Simulation summary

* Ir₃La₂MgGe₄ (P4̄m2, tetragonal), In on the Mg site (In_Mg), sublattice concentration 1/4: HSE06 DOS within ~0.4 eV of E_F 0.438 states/eV per atom